DFT results

[r2SCAN+rVV10] Rb₃GePSe₇ (space group P1̄): electron DOS effective mass = 2.4 m_0, effective density of states in the conduction band at 300 K = 9.4e+19 cm^-3, gap to the next-higher conduction band = 0.16 eV, effective mass of a hole (m*h) = 7.3 m_0, hole DOS effective mass = 6.9 m_0, 300 K effective density of valence-band states NV = 4.6e+20 cm^-3
[r2SCAN] RbAgTiF₆ (rubidium silver titanium fluoride) (space group P312): mh* (ab plane) = 26 m_0
[r2SCAN] Sr3In2 (space group C2/c): average Bader volume per Sr atom = 24.8 Å3, average Bader volume per In atom = 55.3 Å3
[r2SCAN+U] BaV₂F₆ (barium vanadium fluoride) (space group P3̄1m): barium electric field gradient (Vzz) = -9.31 ×10²¹ V/m², (Vxx − Vyy)/Vzz at the Ba site = 0.00, Ba quadrupolar coupling constant CQ (absolute value) = 53.1 MHz, highest-frequency Ba NQR line = 26.6 MHz, vanadium electric field gradient (Vzz) = 0.42 ×10²¹ V/m², (Vxx − Vyy)/Vzz at the V site = 0.00
[r2SCAN] CuCoTe₄ (copper cobalt telluride) (space group C2/m): unscreened intraband plasma energy = 3.76 eV, smallest principal value of unscreened ħω_p = 2.46 eV, lowest-energy plasmon = 17.80 eV, −ε1/ε2 at 633 nm = 0.30, absorptance averaged over the solar spectrum in the opaque limit = 39 %, visible transmittance T_vis at a film thickness of 10 nm = 22 %
[r2SCAN+rVV10] LaGdCl₃ (lanthanum gadolinium chloride) (space group C2/m): electron effective mass perpendicular to the ab plane = 4.1 m_0, me*[010] = 4.5 m_0, me* along a = 6.6 m_0
[r2SCAN] Ir-Pt-Ag compound IrPtAg (space group P4/nmm): shortest Ir–Ir bond length = 2.66 angstrom, nearest-neighbour bond length d(Ir–Pt) = 2.76 angstrom, shortest Ag–Ag bond length = 2.77 angstrom
[HSE06] KHoMo₂O₈ (potassium holmium molybdenum oxide) (space group Pbcn) (remark: 4f levels left out): computed band-gap energy = 5.0 eV